| Compound | Symmetry | Method | High-frequency dielectric constant ε_∞ | Lowest zone-centre optical mode frequency [cm⁻¹] | max. Gamma-point phonon frequency (incl. LO/TO splitting) [cm⁻¹] |
|---|---|---|---|---|---|
| Mg2SiTe4 | No. 62 | DFT (r2SCAN) | 7.35 | 31 | 389 |